Simulation summary

| Compound | Space group | Theory | Magnetic moment [μB/atom] |
|---|---|---|---|
| lithium borocarbide (LiBC) | #194 | DFT (r2SCAN) | 0.00 |